DFT results

crystal, symmetry, case, functional, work function Φ [eV]
tetragonal Ta2W2VC5, "I4/mmm, No. 139", "(110) face, d_slab = 4.4 Å", DFT-PBEsol, 3.85